DFT results

HISS run on Co2NbNi2Rh [Imm2] (remark: doubtful: the cells may be in different spin or electronic states, so their differences needn't come from the stated change) finished: energy of mixing from NbRhNi4 and NbRhCo4 in the F-43m structure = -137.7 meV/atom